According to HSEsol, CaSiTeO6 (P312) has a calculated band gap of 5.7 eV. According to DFT (r2SCAN), orthorhombic InNiMg(101) (Fddd) (no spin) has an E_vac − E_F of 4.1 eV. According to DFT (r2SCAN), orthorhombic Cd24HgMg7Te32(110) (Fmm2) has an E_surf of 0.8 J/m2. According to r²SCAN+rVV10, tetragonal BiAgCuBaSb (P4/nmm) has a volume of 26 Å^3/atom.